Computed values

gamma′-AlCo$_3$ (spins 120° order) was studied in WC, where its magnetization M equals 0.00 μB/atom. SnV3S5Te3 (space group P3m1) was studied in r²SCAN+D3(BJ), where its magnetization M equals 0.26 μB/atom. Mn$_7$Ni (space group Im$\bar{3}$m) was studied in TASK, where its magnetization M equals 3.01 μB/atom. Within mTASK, FePd$_4$Zn (space group P4/mmm) (+3.6% shear strain between [110] and [001]) (remark: not the ground state) is found to have a magnetization M of 0.00 μB/atom. Within TASK, BiVF$_6$ (space group R$\bar{3}$) (on the lattice of BiCrF6) is found to have a magnetization M of 0.25 μB/atom. MnHgF$_2$ (space group C2/m) (+3% biaxial strain in the (001) plane) was studied in MGGAC, where its magnetization M equals 0.00 μB/atom. Within MGGAC, Pt$_5$Ni$_4$Co (space group P4/mmm) (+5.4% shear strain between [110] and [001]) is found to have a magnetization M of 0.74 μB/atom. MnPd$_7$ (space group R$\bar{3}$m) was studied in DFT (r2SCAN), where its magnetization M equals 0.13 μB/atom. TiFe$_3$Al$_2$ (space group P4/mmm) was studied in MN15-L (remark: doubtful), where its magnetization M equals 0.01 μB/atom. W$_2$FeB$_2$ (space group P4/mbm) (+1.5% uniaxial strain along [001], other dimensions held) was studied in DFT (PBEsol), where its magnetization M equals 0.34 μB/atom. Fe6GaIn (space group P4/mmm) (on the lattice of Fe6GaAl) was studied in hybrid DFT (HSE06) (remark: doubtful: it relaxed to a cell whose proportions differ from the given one's by over 8%), where its magnetization M equals 2.11 μB/atom. Within DFT (r2SCAN), LaFe (space group Cmcm) (on the lattice of LaPd) is found to have a magnetization M of 0.94 μB/atom.